Formula & Space group & System & Functional & Remark & Result \\
\hline
Ga7N3As4 & R3m & at 16 GPa & DFT-PBEsol & - & cell volume per atom 15.3 Å³ per atom \\
monoclinic Sc$_{3}$GaAl$_{2}$N$_{6}$ & Cm & - & DFT-HSE06 & - & computed E$_{g}$^dir 3.881 eV \\
tetragonal Ti$_{2}$FePd$_{9}$ & P4/mmm & +3% [001]/[100] shear strain & HSE12s & - & electronic DOS in a window of about ±0.4 eV centered on the Fermi energy 0.194 states/eV per atom; spin polarization near E$_{F}$ 8.87 %; largest on-site spin moment 4.112 Bohr magnetons \\
tetragonal Ti$_{2}$Ru$_{2}$CoCuAl$_{2}$ & P$\bar{4}$m2 & ordering with P$\bar{4}$m2 symmetry, 33% of pairs unlike & SOGGA & - & cell volume per atom 13.1 Å³ per atom \\
trigonal LaZrNbO$_{6}$ & P$\bar{3}$1c & at the lattice parameters of LaTiNbO$_{6}$ & SevenNet-l3i5 (machine-learned potential) & - & modulus of rigidity (Hill average) 50.80 GPa; VRH Young's modulus 138.7 GPa; single-crystal elastic constant C11 283.4 GPa; single-crystal elastic constant C12 178.7 GPa; single-crystal elastic constant C13 132.6 GPa; single-crystal elastic constant C33 174.4 GPa \\
monoclinic Cd$_{2}$HgS$_{2}$Te & Cm & at 3 gigapascals & DFT-HSE06 & - & computed E$_{g}$^dir 1.027 eV \\
triclinic Mg$_{2}$V$_{2}$O$_{7}$ & P$\bar{1}$ & - & DFT-HSE06 & doubtful & conduction-band effective mass 4.15 m_e \\
tetragonal Ti$_{2}$Ir$_{2}$In & P4/mbm & - & DFT-r2SCAN & - & enthalpy of formation -0.77 eV per atom \\
orthorhombic Y$_{4}$Co$_{3}$Zn & Pmm2 & (010) biaxial strain, ε = -0.5% & DFT-r2SCAN & doubtful: it relaxed to a cell whose proportions differ from the given one's by over 8% & electronic DOS in a window of about ±0.2 eV centered on the Fermi energy 0.696 states/eV per atom; spin polarization near E$_{F}$ -24.37 %; largest on-site spin moment 1.576 Bohr magnetons; E$_{strain}$ 0.301 meV/atom; average of the two in-plane principal stresses (tension taken as positive) -0.475 GPa \\
trigonal TaNbRu$_{4}$ & P$\bar{3}$m1 & - & DFT-HSE06 & - & cell volume per atom 15.1 Å³ per atom \\
Mg2Al2S2Se3 & P-3m1 & - & AK13 & - & directionally averaged hole effective mass (harmonic mean) 0.727 m_e \\
triclinic Sc$_{4}$CSeS$_{2}$ & P$\bar{1}$ & - & DFT-r2SCAN & - & cell volume per atom 17.1 Å³ per atom \\
monoclinic Fe$_{2}$Pt$_{3}$Pd$_{7}$ & C2/m & - & DFT-HSE06 & - & computed band gap 0.00 eV \\
rhombohedral LaFCl$_{2}$ & R3m & - & HSE06+D3 & - & cell volume per atom 24.5 Å³ per atom \\
rhombohedral Ge$_{2}$S$_{3}$H$_{2}$ & R$\bar{3}$ & at 3 gigapascals & r²SCAN+D3(BJ) & - & cell volume per atom 17.8 Å³ per atom \\
orthorhombic Nb$_{3}$Pd$_{4}$Si$_{4}$ & Immm & - & OFR2 & - & computed band gap 0.00 eV \\